First-principles data

At the HSE06+D3 level, PtTi$_3$S$_8$ (space group P$\bar{3}$m1) shows a calculated smallest direct gap of 1.212 eV.
At the r2SCAN meta-GGA level, Au$_2$GeO$_3$ (space group Cc) shows a D$_{calc}$ of 9.271 g/cm^3, an average nearest-neighbour interatomic distance of 1.841 Å, a lattice parameter a of 6.800 Å, a b-axis length of 11.09 Å, a unit-cell parameter c of 5.336 Å and an angle β between the conventional lattice vectors a and c of 113.6 degrees.
At the PET-OMAD-S (machine-learned potential) level, CsCl-type InPd ((111) in-plane biaxial strain of +3%, no out-of-plane cell relaxation) shows an energy relative to the unstrained structure of 25.01 meV per atom and a ⟨σ$_∥$⟩ (tension positive) of 7.182 GPa.
At the DFT (PBEsol) level, Ga$_2$BiAg$_3$Se$_6$ (space group I$\bar{4}$) shows a harmonic average of the effective mass of holes over crystal directions of 1.003 mₑ.
At the DFT (PBEsol) level, CuCsSe (space group Cmcm) shows an incompressibility of 16 GPa.
According to DFT (PBEsol), Hg$_2$CdMgSe$_4$ (space group P$\bar{1}$) (under biaxial strain of +2.4% in the (010) plane) has an electron effective mass m* of 0.37 mₑ.
According to MACE-MPA-0 (machine-learned potential), Al$_5$Ga$_3$P$_7$As (space group R3m) (under biaxial strain of -1.5% in the (0001) plane) has an energy relative to the unstrained structure of 5.606 meV per atom and a ⟨σ$_∥$⟩ (tension positive) of -2.870 GPa.
At the LAK level, yavapaiite-type SrGeP$_2$O$_8$ (space group C2/m) (remark: doubtful) shows a harmonic average of the effective mass of holes over crystal directions of 1.921 mₑ.
At the MACE-MPA-0 (machine-learned potential) level, CoIr$_2$Ta (space group Amm2) (lattice fixed to that of MoIr$_2$Co) shows a G$_{Hill}$ of 163.6 GPa, a Young's modulus E in the Hill approximation of 431.6 GPa, an isotropic Poisson ratio (VRH) of 0.320, a polycrystalline longitudinal elastic wave velocity v$_l$ of 5.712 km/s, a transverse wave speed c$_T$ in a polycrystalline solid of 2.942 km/s and a Debye temperature derived from elastic moduli of 409.8 K.
According to DFT (PBEsol), In2LaPt (space group Cmcm) has a volume per atom of 23.0 A^3/atom.
According to PET-OMat-S (machine-learned potential), AlBiTe (space group Cmc21) has a ΔE$_f$ of -0.09 eV/atom.
According to r2SCAN meta-GGA, Pd$_8$Ge (space group I4/mmm) has a volume per atom of 14.8 A^3/atom.
At the DFT (PBEsol) level, Cr$_7$V (space group I4/mmm) (P = 2 GPa) shows a volume per atom of 11.2 A^3/atom.
According to PET-OMat-S (machine-learned potential), Ni$_3$Cr (space group Pmmm) (under biaxial strain of +1.5% in the (001) plane) has a volume per atom of 11.1 A^3/atom.
According to r2SCAN+D3(BJ), alpha-tetrathiafulvalene (C$_6$H$_4$S$_4$) (space group P2$_1$/c) has a calculated smallest direct gap of 1.411 eV.
At the HSE06 hybrid DFT level, Sn$_4$CuPd (space group P4/mmm) shows a ΔE$_f$ of -0.20 eV/atom.
According to DFT (PBEsol), NiMn$_2$PdPt$_2$Co$_2$ (space group C2/m) has a polycrystalline longitudinal elastic wave velocity v$_l$ of 5.121 km/s, a transverse wave speed c$_T$ in a polycrystalline solid of 2.861 km/s and a Debye temperature derived from elastic moduli of 406.1 K.
According to r2SCAN meta-GGA, CaLiGa3 (space group I-4m2) (-3% uniaxial strain along [100]) has a calculated bandgap energy of 0.00 eV.
According to HSE06 hybrid DFT, Ti$_2$BAs (space group Cmcm) (lattice fixed to that of Zr$_2$BAs) has a calculated bandgap energy of 0.00 eV.
At the GW (G0W0 from PBE) level, ordered CdS$_{0.25}$Se$_{0.75}$ (space group Pmm2) (lattice fixed to that of Hg$_4$SSe$_3$) shows a calculated bandgap energy of 1.22 eV.
According to DFT (PBEsol), GaIrNbLi (space group F$\bar{4}$3m) has a volume per atom of 14.2 A^3/atom.
At the DFT-LDA level, MgO$_4$ (space group P2/m) (remark: doubtful: it includes the strain energy of another functional's geometry) shows a ΔE$_f$ of -1.00 eV/atom.
At the DFT (PBEsol) level, HgCd$_5$S$_3$Te$_3$ (space group Cm) (under biaxial strain of -0.8% in the (001) plane) shows an energy relative to the unstrained structure of 0.868 meV per atom and a ⟨σ$_∥$⟩ (tension positive) of -0.503 GPa.
At the optB86b-vdW level, beta-TaNO (space group P21/c) (at 20 GPa) shows a calculated bandgap energy of 1.89 eV. Experiment gives TaNO (P21/c) at ambient pressure a band gap of 2.5 eV (approximate value).